Computed values

## 4H-SiC, Ta incorporated on the C sublattice, 4H polytype, quasi-cubic (k) C site, charge +1, Ta relaxed off the site, no free-carrier scattering, 1e20 defects/cm³, averaged over directions
PBEsol (partly with r2SCAN force constants) + T-matrix and Boltzmann transport results
remark: the same calculation in r2SCAN missed its lab check on dopants that give free carriers; the defect's scattering is probably a little low; from a small supercell, whose images affect the defect strongly
κ_lat at 300 K with the defect modeled as a pure force-constant perturbation: 182 W m-1 K-1

## zinc-blende InP (space group F-43m), Ta on In's site, charge +2, no free-carrier scattering, 1e20 defects/cm³
r2SCAN + T-matrix and Boltzmann transport results
remark: this method missed its lab check on dopants that give free carriers; the defect's scattering is probably a little low
κ_lat at 300 K with the defect modeled as a pure force-constant perturbation: 26.2 W m-1 K-1

## ZnInGaO₄ (space group R3m, rhombohedral), O vacancy, ordered model, (3 Ga + 1 Zn)-coordinated O site, charge +2, no free-carrier scattering, 1e20 defects/cm³
HSE06 (partly with r2SCAN force constants) + T-matrix and Boltzmann transport results
remark: the same calculation in r2SCAN missed its lab check on dopants that give free carriers; the defect's scattering is probably a little low; the change in the bonds probably reaches beyond the atoms calculated; the real, disordered material conducts heat much less well; a lower structure may have been missed; this charge state may not be the stable one
κ_L (⊥ c, 300 K): 22.0 W m-1 K-1
phonon thermal conductivity parallel to the c-axis at T = 300 K: 17.3 W m-1 K-1

## cubic GaAs, Mo incorporated on the Ga sublattice, charge -1, no free-carrier scattering, 1e20 defects/cm³
HSE06 (partly with r2SCAN force constants) + T-matrix and Boltzmann transport results
remark: the same calculation in r2SCAN missed its lab check on dopants that give free carriers; the change in the bonds probably reaches beyond the atoms calculated; from a small supercell, whose images affect the defect strongly
κ_lat at 300 K with the defects modeled as pure mass disorder: 43.1 W m-1 K-1

## wurtzite AlN (space group P6₃mc, hexagonal), P at an interstitial site, charge -1, no free-carrier scattering, 1e20 defects/cm³, averaged over directions
r2SCAN + T-matrix and Boltzmann transport results
remark: this method missed its lab check on dopants that give free carriers; the defect's scattering is probably a little low
LTC at 300 K with a 20 nm boundary MFP: 24.4 W m-1 K-1
LTC at 300 K with a 100 nm boundary MFP: 43.5 W m-1 K-1
LTC at 300 K with a 1000 nm boundary MFP: 59.8 W m-1 K-1

## cubic In₂O₃, Zn at an interstitial site, charge +2, no free-carrier scattering, 1e20 defects/cm³
PBEsol (partly with r2SCAN force constants) + T-matrix and Boltzmann transport results
remark: the same calculation in r2SCAN missed its lab check on dopants that give free carriers; the defect's scattering is probably a little low
LTC at 300 K with a 20 nm boundary MFP: 2.89 W m-1 K-1
LTC at 300 K with a 100 nm boundary MFP: 4.20 W m-1 K-1
LTC at 300 K with a 1000 nm boundary MFP: 6.55 W m-1 K-1

## zinc-blende InAs (space group F-43m), B on As's site, charge -2, no free-carrier scattering, 1e20 defects/cm³
PBEsol (partly with r2SCAN force constants) + T-matrix and Boltzmann transport results
remark: the same calculation in r2SCAN missed its lab check on dopants that give free carriers; the defect's scattering is probably a little low; the host's gap nearly or wholly closes in this functional
LTC at 300 K with a 20 nm boundary MFP: 2.65 W m-1 K-1
LTC at 300 K with a 100 nm boundary MFP: 5.31 W m-1 K-1
LTC at 300 K with a 1000 nm boundary MFP: 10.1 W m-1 K-1

## β-Si₃N₄, P incorporated on the Si sublattice, charge -1, P relaxed off the site, like an interstitial beside a vacancy, no free-carrier scattering, 1e20 defects/cm³, averaged over directions
HSE06 (partly with r2SCAN force constants) + T-matrix and Boltzmann transport results
remark: the same calculation in r2SCAN missed its lab check on dopants that give free carriers; the defect's scattering is probably a little low; this method makes the pure crystal's conductivity far too high
κ_lat at 300 K with the defect modeled as a pure force-constant perturbation: 114 W m-1 K-1

## α-Ga₂O₃, Mg incorporated on the Ga sublattice, charge -1, no free-carrier scattering, 1e20 defects/cm³, averaged over directions
r2SCAN + T-matrix and Boltzmann transport results
remark: this method missed its lab check on dopants that give free carriers
κ_lat at 300 K with the defects modeled as pure mass disorder: 15.9 W m-1 K-1

## zinc-blende Ge₀.₅Si₀.₅, Ta incorporated on the Si sublattice, ordered model, charge +1, Ta relaxed off the site, like an interstitial beside a vacancy, no free-carrier scattering, 1e20 defects/cm³
r2SCAN + T-matrix and Boltzmann transport results
remark: this method missed its lab check on dopants that give free carriers; the real, disordered material conducts heat much less well
κ_lat at 300 K with the defects modeled as pure mass disorder: 43.1 W m-1 K-1
κ_lat at 300 K with the defect modeled as a pure force-constant perturbation: 38.6 W m-1 K-1

## alpha-Al2O3 (space group R-3c), K on Al's site, charge -2, K relaxed off the site, no free-carrier scattering, 1e20 defects/cm³, averaged over directions
r2SCAN + T-matrix and Boltzmann transport results
remark: this method missed its lab check on dopants that give free carriers; the defect's scattering is probably a little low
LTC at 300 K with a 20 nm boundary MFP: 10.4 W m-1 K-1
LTC at 300 K with a 100 nm boundary MFP: 16.4 W m-1 K-1
LTC at 300 K with a 1000 nm boundary MFP: 24.3 W m-1 K-1

## B4 ZnO, Li incorporated on the Zn sublattice, charge -1, no free-carrier scattering, 1e20 defects/cm³, averaged over directions
PBEsol (partly with r2SCAN force constants) + T-matrix and Boltzmann transport results
remark: the same calculation in r2SCAN missed its lab check on dopants that give free carriers
κ_lat at 300 K with the defects modeled as pure mass disorder: 41.0 W m-1 K-1

## baddeleyite-type HfO₂, O vacancy, threefold O site, charge +2, no free-carrier scattering, 1e20 defects/cm³, averaged over directions
HSE06 (partly with r2SCAN force constants) + T-matrix and Boltzmann transport results
remark: the same calculation in r2SCAN missed its lab check on dopants that give free carriers; the defect's scattering is probably a little low; the host's anharmonic force constants fit less well than usual; a lower structure may have been missed; this charge state may not be the stable one
LTC at 300 K with a 20 nm boundary MFP: 4.63 W m-1 K-1
LTC at 300 K with a 100 nm boundary MFP: 6.89 W m-1 K-1
LTC at 300 K with a 1000 nm boundary MFP: 9.49 W m-1 K-1

## wurtzite GaN, Mn incorporated on the Ga sublattice, charge -1, 5 unpaired electrons, no free-carrier scattering, averaged over directions
HSE06 (partly with r2SCAN force constants) + T-matrix and Boltzmann transport results
remark: the same calculation in r2SCAN missed its lab check on dopants that give free carriers; the defect's scattering is probably a little low; leaves out scattering by the defect's spin or reorientation
lattice thermal conductivity (LTC) with 1 × 10^17 defects/cm^3 at T = 300 K: 238 W m-1 K-1
lattice thermal conductivity (LTC) with 1 × 10^18 defects/cm^3 at T = 300 K: 238 W m-1 K-1
phonon contribution to the thermal conductivity at 300 K with 1 × 10¹⁹ defects per cm³: 229 W m-1 K-1
lattice thermal conductivity at 300 K for a defect concentration of 1 × 10²⁰ cm⁻³: 178 W m-1 K-1
κ_L at 300 K with 1 × 10²¹ defects/cm³: 82.4 W m-1 K-1

## diamond cubic Si, Fe at an interstitial site, neutral, 2 unpaired electrons, 1e20 defects/cm³
r2SCAN + T-matrix and Boltzmann transport results
remark: this method missed its lab check; leaves out scattering by the defect's spin or reorientation
LTC at 300 K with a 20 nm boundary MFP: 14.0 W m-1 K-1
LTC at 300 K with a 100 nm boundary MFP: 27.5 W m-1 K-1
LTC at 300 K with a 1000 nm boundary MFP: 45.8 W m-1 K-1

## cubic diamond (C), vanadium at a substitutional site, charge -1, 2 unpaired electrons, no free-carrier scattering, 1e20 defects/cm³
r2SCAN + T-matrix and Boltzmann transport results
remark: this method missed its lab check on dopants that give free carriers; leaves out scattering by the defect's spin or reorientation
LTC at 300 K with a 20 nm boundary MFP: 60.8 W m-1 K-1
LTC at 300 K with a 100 nm boundary MFP: 158 W m-1 K-1
LTC at 300 K with a 1000 nm boundary MFP: 291 W m-1 K-1